Simulation summary

Crystal  System  Functional  Remark  Result
amorphous InGaZnO_x (In/Ga/Zn molar ratio 2/1/1)  Zn atom (bonded to 4 O; 3.96 Å from the defect) at an O vacancy (charge 0; the missing O was bonded to 1 In, 1 Ga and 1 Zn; nearest metals Zn at 1.5 Å, Ga at 1.7 Å, In at 2.1 Å, Ga at 2.9 Å and Zn at 3.5 Å)  HSE06 on r2SCAN geometries  such values missed their lab check; a learned potential made the glass  quadrupole coupling C_Q of ⁶⁷Zn -23.5 MHz
2L α-In2Se3 (AcBbA/BcCaB, tetrahedral sides inward)  biaxially strained by +2%, stacking written from the bottom layer up, anion sites capitalized  DFT-LDA  not checked against measurements; a layer's own planes slip at some shifts, so it may keep its form only by symmetry  interlayer spacing between the facing atomic planes 2.838 Å; electrostatic potential step (vacuum above minus below) 0.3 mV; interlayer shear mode of rigid layers 14.0 cm-1; interlayer breathing mode of rigid layers 23.0 cm-1; mean electrostatic potential at the upper layer's atoms minus the lower's -2.0 mV
the gas-phase dissociative electron attachment e⁻ + ZnEtCl → ZnEt + Cl⁻  -  PBE0-D3(BJ)//ωB97X-D3(BJ)  not checked against measurements  thermochemical threshold energy at 0 K 1.05 eV
gaseous InBr3(thf)⁻  doublet, anion of: tribromo(tetrahydrofuran)indium  ωB97X-D3(BJ)  -  Hirshfeld charge on the In atom 0.26 e; least positive Hirshfeld charge on one Br atom -0.41 e; most positive Hirshfeld charge on one Br atom -0.40 e; Hirshfeld charge on the tetrahydrofuran ligand -0.02 e; Hirshfeld spin population on the In atom 0.53; lowest Hirshfeld spin population on one Br atom 0.15
wurtzite AlN with B on 4.17% of the cation sites and Lu on 4.17% of the cation sites  stress-free, one quasi-random Al44B2Lu2N48 cell  r2SCAN+rVV10  -  effective coordination number of Al 4.0; mean bond length of Al 1.890 Å; effective coordination number of B 3.9; mean bond length of B 1.668 Å; effective coordination number of Lu 4.0; mean bond length of Lu 2.120 Å
amorphous InGaZnO_x (In/Ga/Zn molar ratio 5/1/3)  O atom (bonded to 1 In, 2 Ga and 1 Zn at 1.83 to 2.32 Å), pristine structure from quench run 1  r²SCAN  such values missed their lab check; a learned potential made the glass  quadrupole coupling C_Q of ¹⁷O 2.99 MHz; field-gradient asymmetry η 0.87
the gas-phase ion-pair formation e⁻ + SnOF2 → SnF2⁺ + O⁻ + e⁻  -  B2GP-PLYP-D3(BJ)//ωB97X-D3(BJ)  not checked against measurements  thermochemical threshold energy at 0 K 11.64 eV
vanadium-doped 2H-MoSe2 (P63/mmc) at a doping concentration of 2.0×10²¹ cm⁻³ (12.5% of Mo sites)  ordered uncharged dopants in a bulk layered crystal, r2SCAN+rVV10-optimized lattice of the undoped material, spin-orbit effects ignored  LAK on r2SCAN+rVV10 geometries  not checked against measurements  energy of the conduction valley at 0.25 of the way from K to H relative to the band edge (undoped host) 0.172 eV; change on doping in the energy of the conduction valley at 0.25 of the way from K to H relative to the band edge -0.054 eV; depth of the valence valley at K below the valence band edge (undoped host) 0.315 eV; change on doping in the depth of the valence valley at K below the valence band edge 0.078 eV
amorphous InGaZnO_x (In/Ga/Zn molar ratio 1/1/4)  O atom (neighbours In at 2.05 Å (which has 4 O), In at 2.25 Å (6 O), In at 2.27 Å (6 O), Zn at 2.28 Å (4 O); 1.96 Å from the defect) at an O vacancy (charge +2; the missing O was bonded to 1 In and 3 Zn; nearest metals Zn at 1.9 Å, Zn at 2.1 Å, In at 2.2 Å, Zn at 2.5 Å and Zn at 3.6 Å), 1 eV smearing, energy calibration from the experimental ZnO peak position  r2SCAN with half a core hole  such values missed their lab check; a learned potential made the glass  onset of the O K-edge absorption (where the cross-section reaches 0.25 Mb) 530.83 eV; centroid of the O K-edge absorption (over 528 to 548 eV) 537.80 eV; peak energy of the O K-edge absorption (1st of 3 peaks) 533.0 eV; peak energy of the O K-edge absorption (2nd of 3 peaks) 534.4 eV; peak energy of the O K-edge absorption (3rd of 3 peaks) 537.4 eV
CrB-type ScSi  r2SCAN cell and atomic positions, with b > a > c  GGA-PBEsol  -  ballistic conductance per area (across the (001) plane) 0.825 ×10¹⁵ S/m²; ballistic conductance per area (across the (100) plane) 0.260 ×10¹⁵ S/m²; ballistic conductance per area (across the (010) plane) 0.327 ×10¹⁵ S/m²; ballistic conductance per area (across the (110) plane) 0.278 ×10¹⁵ S/m²; ballistic conductance per area (across the (101) plane) 0.635 ×10¹⁵ S/m²; ballistic conductance per area (across the (011) plane) 0.778 ×10¹⁵ S/m²
antipolar Pbca phase of Hf0.5Zr0.5O2 with 6.25% of the cations replaced by Gd, another 3.12% by Ge and 1.56% of the O atoms removed for charge compensation  0 GPa, Zr15Hf14Gd2GeO63 quasirandom supercell, single configuration  r²SCAN  not checked against measurements  shortest edge of the pseudocubic cell 5.055 Å; middle edge of the pseudocubic cell 5.086 Å; longest edge of the pseudocubic cell 5.261 Å
Ir(211) with adsorbed Ir(CH2CHCH2)(CO)3  -  detailed balance with unit sticking on r2SCAN+rVV10//rev-vdW-DF2  the same calculation in rev-vdW-DF2 missed its lab check on binding energies; some starts fell apart, so it may be short-lived  log10 of the desorption rate constant in s⁻¹ (200 °C) -30.2; log10 of the desorption rate constant in s⁻¹ (300 °C) -21.5; log10 of the desorption rate constant in s⁻¹ (400 °C) -15.3
gas-phase dipolar dissociation AlCl2(NC4H8) + e⁻ → AlCl2⁻ + NC4H8⁺ (rearranged) + e⁻  ligand: pyrrolidino  ωB97M-V//ωB97X-D3(BJ)  not checked against measurements  thermochemical threshold energy at 0 K 6.77 eV
surface reaction Ni(PF3)3_ads → Ni(PF3)2_ads + PF3_ads on NiSi2(111), Si termination  -  optB88-vdW//rev-vdW-DF2  this method puts whole depositions too far uphill  reaction energy (each species adsorbed separately) -0.01 eV
HfO2(-111) (monoclinic, hydroxylated, 2.3 terminal OH nm⁻² + 2.3 bridging OH nm⁻²)  O atom (bonded to N, and to Hf of the surface) of intact adsorbed N2O, adsorption density 0.76 nm⁻²  r2SCAN on r2SCAN+rVV10 geometries  -  Bader charge of O (ground state) -0.42 e
gaseous PdF2  name: palladium difluoride  PBE0-D3(BJ)//ωB97X-D3(BJ)  the singlet is spin-contaminated, so the true gap may differ much; a ground state's spin is unsure  electronic energy of the singlet relative to the triplet 0.11 eV